DFT results

optB86b-vdW run on tungstia (space group R3c) finished: total magnetic moment per atom = 0.00 μB per atom
DFT-r2SCAN run on AlPdO2 (space group R-3m) finished: volume = 10.4 Å³ per atom
DFT-r2SCAN run on Fe3Hf2Si (space group P63/mmc) finished: total magnetic moment per atom = 0.74 μB per atom
DFT-r2SCAN run on SnGaBaH (space group P3m1) finished: crystallographic density D_x = 5.60 g/cm^3, formation energy with respect to competing phases = -14 meV atom⁻¹